Computed values

| Compound | System | Method | Remark | Core-level Ta 4f7/2 binding energy (from the Fermi level, calibrated to one measured line) [eV] | Core-level Ta 4f7/2 binding-energy shift (relative to the substrate's own line) [eV] |
|---|---|---|---|---|---|
| Ta(110) (clean surface) | surface Ta atom (bonded to H and 10 Ta; level with the adsorbate-free surface's top heavy atom; one of 4 alike) beside reacted H2S (split into S (on Ta) and 2 × H (on Ta)), 0.81 nm⁻² coverage | PBEsol ΔSCF on r2SCAN+rVV10 geometries | other products may be lower | 21.90 | 0.34 |